Within r2SCAN+rVV10 with HSE06 band edges, the V_N defect in Cu(C₄H₄N₂)(SCN) (P2₁, No. 4) (at (0.13, 0.93, 0.42), Wyckoff 2a) is found to have a no. of unpaired electrons for defect charge 0 of 1 and a no. of unpaired electrons for defect charge -1 of 0.00.
The V_Ni⁰ defect in Zn₈Ni₄Sr (I4/mmm, No. 139) (Ni-rich limit) was studied in r2SCAN meta-GGA, where its formation energy E_f equals 1.39 eV.
Within r2SCAN meta-GGA, Al₄Hf₃C₆ (101̄1) (R3̄m, No. 166) (terminated by C over Hf and Al) is found to have a mean in-plane tensile surface stress of 0.1 N/m.
Within DD-RSH-CAM, the Li_Sr defect in ordered Ba₁.₅Sr₁.₅SbN (P6₃/mmc, No. 194) is found to have an E(+2/−1) - E_VBM of 0.42 eV and an E_CBM - E(+2/−1) of 1.01 eV.
Within r2SCAN meta-GGA, ordered BeGeAs₀.₅P₁.₅ (100) (C2, No. 5) (terminated by half a plane of AsP over BeGe, from the bulk band edges) is found to have an ionization potential (IP) of 5.54 eV.
Within HSE06 hybrid DFT, the (Ti_Hf + Mg_Hf) complex in ordered Hf₀.₅Zr₀.₅O₂ (Pc, No. 7) (compositionally ordered alloy) is found to have a pairing energy for Fermi energy at mid-gap (isolated defects minus complex) of 0.20 eV and a pairing energy for Fermi energy at the conduction band edge (isolated defects minus complex) of -0.51 eV.
Within r2SCAN with HSE06 band edges, the Hᵢ defect in Al₂CS (P4̄m2, No. 115) (at the allowed chemical potentials that minimize its formation energy) is found to have a charge-state +1 formation energy (EF at the VB maximum) of -0.54 eV and a charge-state 0 formation energy (EF at the VB maximum) of 0.61 eV.
Within r2SCAN+rVV10, GaAgBa₂ (R3m, No. 160) is found to have a site-resolved magnetic moment (Ga) of -0.07 μ_B.